Computed values

PBE+D3(BJ) gives ordered Sn0.375Si0.125Ge0.5 (space group P-43m) a density of states within about 0.4 eV of the Fermi energy of 0.070 states/eV per atom. GGA-PBE predicts that the (100) surface of Ru2CuAl (space group Pmn21) (6.5 Å film) has a workfunction of 4.88 eV.